Ti2SSe3 (P2/m) by TM (remark: doubtful: it includes the strain energy of another functional's geometry) → formation enthalpy -1.1 eV/atom
Al5Co (P-3m1, No. 164) by PET-OMat-S (machine-learned potential) → bulk modulus 93 GPa